Simulation summary

| Crystal | Space group | Case | Method | Remark | Result | measured |
|---|---|---|---|---|---|---|
| MgRh2Zn2 | P4/mbm | - | r2SCAN | - | volume 14.5 Å³/atom | - |
| Y3C | - | (11-20)-oriented film, approximately 7 Å thick | PBEsol | - | density of states within about 0.2 eV of the Fermi level 0.977 states/eV per atom | - |
| In3AlAs2Sb2 | P3m1, #156 | - | r2SCAN | - | lattice constant a 4.391 Å; lattice constant c 14.52 Å | - |
| Y2LuScO6 | P-6m2 | (11-20) surface, 3.6 Å film | r2SCAN | - | surface energy 1.18 J/m2 | - |
| YHf5N6(010) surface | C2/m, #12 | 4.8 Å thick film | r2SCAN | - | mean distance to the nearest neighbour 2.224 Å; distance between the film's outermost nuclei 3.152 Å; shortest distance between two atoms 2.203 Å | - |
| hexagonal Li3Sb | P63/mmc | Hg substituting for Li (9-fold site), 4.17% Hg | r2SCANh | - | computed widest gap near the Fermi level 0.395 eV; computed gap between filled and empty levels 0.000 eV | Li3Sb (hexagonal, P63/mmc): band gap 1.0 eV (n-type photocathode) |
| CaMg5AlGa | C2/c, #15 | - | PET-OMat-S (machine-learned potential) | - | elastic Debye temperature 344.0 K | - |
| Rh3Ge2 | P-3m1, #164 | neutral hydrogen interstitial defect, 30-atom simulation cell | r2SCAN | - | density of states within about 0.4 eV of the Fermi level 0.257 states/eV per atom | - |
| Sr2CN2F2 | P-3m1 | S substituting for F, 1 in 8 | DD-PBE0 | - | computed widest gap near the Fermi level 3.667 eV; computed gap between filled and empty levels 2.643 eV; net spin moment of the cell 1 μB; largest spin moment on one atom 0.695 μB | - |
| zinc-blende CdSe | - | - | GLLB-SC | - | computed band gap 1.45 eV | band gap 1.7 eV (sphalerite, 300 K, direct) |
| Au3InSb2(110) surface | I4/mmm, #139 | 8.4 Å thick film | r2SCAN+SOC | - | work function 4.43 eV | - |
| HfZrSn(001) surface | Pnma, #62 | 13.6 Å thick film | GAM | doubtful: it includes the strain energy of another functional's geometry | surface energy 2.05 J/m2 | - |
| Y3PAs2 | Immm, #71 | - | PET-OMat-S (machine-learned potential) | - | volume 24.1 Å³/atom | - |
| Cu2AsO4 | I41/amd, #141 | neutral copper antisite on the arsenic site, 28-atom supercell, referenced to the pure elements | r2SCAN | - | defect formation energy 1.83 eV | - |
| BaSrAg2Au2Sn2Se8 | P2, #3 | - | PET-OMat-S (machine-learned potential) | - | energy of formation -0.71 eV/atom | - |
| ZnAl4O7 | C2/c, #15 | - | r2SCANh | - | computed widest gap near the Fermi level 5.628 eV; computed gap between filled and empty levels 5.628 eV | - |